DFT results

At the ωB97X-D3(BJ) level, the formation of ZrCl3 and GeH3Cl from ZrCl4 and GeH3 via gas-phase abstraction shows a reaction entropy ΔSr (298 K, 1 bar) of 13.1 J/(mol K) and a ZPE correction to ΔH_rxn of 7.4 kJ mol⁻¹. At the ωB97M-V/SMD//B3LYP-D4 level, the aqueous-phase hydrolysis of the Ge-Si linkage by H3O⁺ in the GeH3-SiH3 cluster representing SiGe (3 further explicit waters, etchant at 1 mol/L, direct path with no adduct) (remark: this method missed its lab check; ωB97M-V's barriers for Ge and SiGe are far above those from measured etch rates) shows a gas-phase electronic energy component of the Gibbs free energy of activation at 25 °C of 144.2 kJ mol⁻¹, an implicit-solvent correction to the activation free energy at 25 °C of 11.2 kJ mol⁻¹, a ΔZPE‡ at 25 °C of -2.0 kJ mol⁻¹, a thermal enthalpy contribution to the Gibbs free energy of activation at 25 °C of -1.7 kJ mol⁻¹ and a −TΔS‡ at 25 °C of 51.9 kJ mol⁻¹. According to r2SCAN+rVV10//rev-vdW-DF2, MoOF4 adsorbed on Mo(110) with a precoverage of 10.7 CO nm⁻² (1.12 nm² cell) (remark: the same calculation in rev-vdW-DF2 missed its lab check on clean surfaces; a ligand has nearly left the adsorbed molecule; it may split as it lands; it binds differently on the clean surface) has a change in adsorption energy relative to the clean surface (positive = weaker binding) of 2.78 eV. At the LAK on r2SCAN geometries level, a Ga atom (bonded to 4 O; 3.22 Å from the defect) at interstitial H (charge +1; as a hydroxyl; nearest metals Ga at 2.4 Å, In at 2.5 Å, In at 2.8 Å, In at 2.9 Å and In at 3.0 Å) in amorphous indium gallium zinc oxide with an atomic ratio of In:Ga:Zn = 3:2:1 (remark: such values missed their lab check; a learned potential made the glass) shows a ⁷¹Ga quadrupole coupling C_Q (eQV_zz/h) of 11.3 MHz. According to r2SCAN, a Ga atom (neighbours O at 1.93, 1.94, 1.99 and 2.11 Å; H at 1.55 Å; nearest metal Ga at 2.83 Å; 1.55 Å from the defect) at interstitial H (charge -1; as H on metal; nearest metals Ga at 1.5 Å, Zn at 2.1 Å, Ga at 2.7 Å, Zn at 2.9 Å and Ga at 3.1 Å) in amorphous Ga-Zn-O with Ga:Zn = 1:1 (remark: such values missed their lab check; a learned potential made the glass; usually not the lowest form at this charge) has a ⁷¹Ga quadrupole coupling C_Q (eQV_zz/h) of -35.6 MHz and an electric field gradient asymmetry parameter of 0.27. At the rev-vdW-DF2 level, the band of the bend of OH bonded to B (mixed with the B-O stretch of OH bonded to B; the lower in wavenumber of 2 such; one mode per cell) at the reacting site before the step B-O-H* + HfCl4 → B-O-HfCl3* + HCl (earlier: BCl3 binds at O-H and loses Cl as HCl, then H2O replaces the grafted group's Cl with OH, releasing HCl (twice)) on hydroxylated α-cristobalite SiO2(101) (single silanols, 4.9 OH/nm²) (1.6 nm² cell) (remark: such values missed their lab check in r2SCAN+rVV10) shows a harmonic frequency of 1022 cm-1. According to rev-vdW-DF2, the surface step TaI5* + Si* → TaI4* + SiI* on the Si-terminated TaSi2(10-12) surface carrying 11.8 preadsorbed Si per nm² (1.53 nm² cell) (remark: this method missed its lab check on clean surfaces' barriers; the barrier may be too high, as the path starts above the reactants' lowest state; the surface itself rearranges; the clean surface was searched harder than the layer) has a transition-state energy relative to that on the clean surface, both referenced to the gas phase of 0.77 eV. According to transition-state theory on r2SCAN+rVV10, the reaction Al-O + H2 → Al-H + H-O of one molecule with one Al-O bond in Al2SiO5 (amorphous) (at one 1.87 Å bond picked as typical, with the attacked Al bonded to 5 O, and the leaving O to 4 Al at angles of 84°, 123° and 138° to the bond) (remark: not checked against measurements; a learned potential made the glass; no tunnelling or back reaction) has a log10 prefactor (s⁻¹, incl. ZPE term, 25 °C) of 11.6, a log10 prefactor (s⁻¹, incl. ZPE term, 400 °C) of 12.0 and a log10 prefactor (s⁻¹, incl. ZPE term, 900 °C) of 12.0. At the r2SCAN level, the complex formed by a N dopant on an O site and a Si dopant on an Y site (N_{O}–Si_{Y}) in cubic yttrium(III) oxide (charge -2, C1 symmetry, local vibrational mode: the highest of 3, mainly a stretch of Si-N) (remark: its lab check passed, but had no case like this) shows a harmonic vibrational frequency of 869 cm-1, a harmonic vibrational frequency with the defect's ¹⁴N replaced by ¹⁵N of 849 cm-1 and a harmonic frequency with the defect's ²⁸Si replaced by ³⁰Si of 861 cm-1. According to r2SCAN, a Pd dopant on a Si site (Pd_{Si}) in NiSi2 (nickel disilicide) (#225) has a Pd Bader charge of -0.50 e, a μ(Pd) of 0 Bohr magnetons, a relaxation volume of -2.2 Å^3, a d_min(Pd-Ni) of 2.55 angstrom and a d_min(Pd-Si) of 2.58 angstrom. According to rev-vdW-DF2, Ga in place of one Ta atom 0.9 Å below the N-terminated ε-TaN(10-11) surface (remark: this method missed its lab check on pure metals; metastable, as a structure with a displaced host atom lies lower) has a reaction energy of Ga-for-Ta substitution by GaH3 gas, with 3/2 H2(g) and solid Ta as by-products of 0.88 eV and a ΔE_seg (this site minus the equivalent site at 3.3 Å depth) of -1.02 eV. According to LAK on r2SCAN geometries, an O atom (bonded to 4 In; to 4 In and 1 Ga without the defect; 3.65 Å from the defect) at interstitial H (charge +1; as a hydroxyl; nearest metals In at 2.3 Å, In at 2.6 Å, In at 2.7 Å, In at 2.7 Å and Ga at 3.0 Å) in amorphous In-Ga oxide (In:Ga = 2:1) (remark: such values missed their lab check; a learned potential made the glass) has a ¹⁷O C_Q of 1.61 MHz.